Relaxed structures from a DFT study of vanadium (V, which isn't a vacancy) on Si's site next to interstitial H in SiC (P63mc); 4H polytype, on the quasi-cubic site of Si

They can include metastable forms, forms that only their symmetry keeps from distorting, and reference structures, such as a clean host or a free molecule. Many lattices were held, and may come from another functional. Learned potentials proposed many of the starting structures, and made any amorphous part.

A supercell with the defect (80 C, 1 H, 79 Si and 1 V atoms, net moment 2 μB), relaxed in HSE06:
161
Lattice="-6.1558 10.6622 0 7.6948 -2.6655 -10.0772 -12.3116 -5.3311 0" pbc="T T T"
H 2.095 -2.347 -9.013
C -6.158 -5.333 -8.19
C -3.079 -5.332 -8.198
C -7.696 -2.661 -8.185
C -4.621 -2.665 -8.187
C -1.541 -2.663 -8.206
C 4.619 -2.668 -8.184
C -9.234 -0.002 -8.186
C -6.157 0.001 -8.187
C -3.08 -0.002 -8.188
C 0.002 0.001 -8.187
C 3.077 0.002 -8.186
C -10.769 2.665 -8.19
C -7.694 2.662 -8.186
C -4.619 2.665 -8.188
C -1.539 2.666 -8.189
C 1.535 2.664 -8.194
C -6.154 5.328 -8.205
C -3.075 5.332 -8.187
C -0.002 5.331 -8.192
C 1.584 -2.64 -8.074
Si -4.617 -6.221 -7.563
Si -6.159 -3.557 -7.561
Si -3.078 -3.556 -7.57
Si -0.005 -3.557 -7.602
Si -7.693 -0.885 -7.552
Si -4.623 -0.887 -7.554
Si -1.539 -0.888 -7.566
Si 4.616 -0.889 -7.555
Si -9.235 1.776 -7.56
Si -6.156 1.772 -7.554
Si -3.078 1.777 -7.563
Si -0.004 1.779 -7.559
Si 3.075 1.78 -7.563
Si -7.696 4.444 -7.569
Si -4.616 4.443 -7.565
Si -1.539 4.438 -7.559
Si 1.534 4.439 -7.565
Si 0.005 7.107 -7.559
Si 1.537 -0.844 -7.506
Si -3.039 7.085 -7.504
C -7.697 -6.221 -5.659
C -9.242 -3.556 -5.671
C -6.158 -3.557 -5.668
C -3.072 -3.556 -5.679
C -10.782 -0.893 -5.673
C -1.536 -0.89 -5.672
C -12.31 1.776 -5.662
C -9.237 1.777 -5.668
C -3.08 1.776 -5.668
C -0.006 1.776 -5.663
C -10.773 4.442 -5.666
C -7.694 4.449 -5.678
C -4.617 4.447 -5.672
C -1.543 4.44 -5.663
C -6.145 7.114 -5.694
C -7.694 -0.886 -5.649
C -4.625 -0.887 -5.65
C 1.536 -0.875 -5.633
C -6.158 1.77 -5.649
C -3.065 7.1 -5.631
Si -7.703 -2.673 -5.053
Si -4.61 -2.673 -5.055
Si -1.533 -2.666 -5.054
Si -9.248 -0.002 -5.054
Si -3.072 -0.002 -5.05
Si -7.698 2.676 -5.055
Si -4.616 2.672 -5.05
Si -6.154 5.337 -5.054
Si -9.231 -5.326 -5.03
Si -6.155 -5.331 -5.04
Si -6.16 -0.001 -5.001
Si -0.006 0.005 -5.03
Si -13.842 2.667 -5.027
Si -10.772 2.666 -5.04
Si -1.542 2.665 -5.039
Si 1.534 2.664 -5.043
Si -9.232 5.333 -5.048
Si -3.077 5.324 -5.029
Si -0.004 5.329 -5.042
Si -4.613 7.998 -5.038
C -10.779 -2.67 -3.153
C -7.715 -2.687 -3.177
C -4.601 -2.683 -3.179
C -12.323 -0.003 -3.154
C -9.263 -0.009 -3.178
C -3.063 -0.008 -3.171
C -7.702 2.686 -3.179
C -4.615 2.682 -3.17
C -9.233 5.331 -3.159
C -6.157 5.333 -3.161
C -7.692 7.994 -3.161
C -4.62 7.992 -3.151
C -9.237 -5.338 -3.147
C -0.001 -0.002 -3.146
C -13.849 2.666 -3.142
C -10.775 2.665 -3.15
C -1.544 2.663 -3.148
C -12.312 5.329 -3.149
C -3.081 5.33 -3.145
C -6.165 -0.006 -3.047
Si -7.701 -4.455 -2.519
Si -10.772 -4.446 -2.519
Si -6.158 -1.868 -2.546
Si -12.316 -1.778 -2.521
Si -9.239 -1.78 -2.532
Si -3.076 -1.78 -2.531
Si -13.855 0.889 -2.517
Si -10.79 0.886 -2.523
Si -7.775 0.93 -2.547
Si -4.556 0.923 -2.532
Si -1.533 0.886 -2.516
Si -15.392 3.549 -2.518
Si -12.311 3.554 -2.515
Si -9.237 3.561 -2.522
Si -6.158 3.555 -2.531
Si -3.077 3.56 -2.515
Si -10.767 6.212 -2.521
Si -7.695 6.219 -2.527
Si -4.62 6.217 -2.521
Si -6.156 8.883 -2.521
C -6.162 -1.99 -0.706
C -7.882 0.988 -0.706
C -4.471 0.971 -0.682
C -10.766 -4.447 -0.624
C -12.315 -1.777 -0.625
C -9.234 -1.779 -0.635
C -13.861 0.893 -0.622
C -10.815 0.885 -0.628
C -1.513 0.885 -0.621
C -15.398 3.541 -0.623
C -12.316 3.553 -0.621
C -9.246 3.573 -0.624
C -6.158 3.551 -0.632
C -3.068 3.578 -0.619
C -13.87 6.184 -0.626
C -10.761 6.199 -0.624
C -7.695 6.219 -0.629
C -4.624 6.217 -0.625
C -9.235 8.884 -0.632
C -6.155 8.883 -0.624
V -6.202 -0.027 -0.534
Si -10.775 -2.669 -0.01
Si -7.707 -2.706 -0.017
Si -15.393 0.01 0
Si -12.333 -0.001 -0.003
Si -9.275 0.008 -0.017
Si -3.055 0.003 -0.005
Si -13.854 2.665 -0.002
Si -10.78 2.663 -0.006
Si -7.714 2.679 -0.005
Si -4.602 2.682 -0.006
Si -1.54 2.664 -0.004
Si -18.457 5.328 -0.003
Si -15.397 5.312 -0.002
Si -12.314 5.326 -0.004
Si -9.234 5.33 -0.003
Si -6.162 5.327 -0.008
Si -10.769 7.972 -0.005
Si -7.697 7.995 -0.007
Si -4.623 7.988 -0.001
